Simulation summary

Q: What does r2SCAN with spin–orbit coupling give for NiPdSi (space group P-62m) (r2SCAN structure)?
A: The mean Fermi velocity is 5.48 ×10⁵ m/s.

Q: What does r2SCAN on HSE06 geometries give for an O vacancy (V_O) in o-hafnium(IV) oxide (space group Pca21, orthorhombic) (charge -1, spin 1/2, on the O site with 4 Hf at a mean 2.18 Å, about C1 symmetry, nucleus: Hf with 6 O at 2.04 to 2.23 Å, 3.38 Å from the atom with the most spin) (remark: hardly checked against measurements for such a metal; the electron may be partly the host's own; the orbital term is left out, and may be large; the isotropic part lacks core polarization)?
A: The isotropic ¹⁷⁷Hf hyperfine coupling a is 78.1 MHz and the axial ¹⁷⁷Hf hyperfine coupling b (A∥ = a + 2b) is 5.31 MHz.